Formula  Space group  Functional  Enthalpy of formation [eV per atom]
intermetallic ZnAl  R-3m, #166  r²SCAN  0.02